First-principles data

1. Tl3PuSb2Se6 [C2/m]: r2SCAN+rVV10 other spins edge below the valence band top 0.36 eV, other spins edge above the conduction band bottom 0.02 eV
2. CsTlMoBr6 [P-31c]: r2SCAN+U+rVV10 other spins edge below the valence band top 0.77 eV, other spins edge above the conduction band bottom 2.74 eV
3. LaCr4Am3O12 [Pm]: r2SCAN+U other spins edge below the valence band top 0.98 eV, other spins edge above the conduction band bottom 1.60 eV
4. Cs4AcU3Se8 [R-3m]: r2SCAN+rVV10 other spins edge below the valence band top 2.38 eV, other spins edge above the conduction band bottom 0.27 eV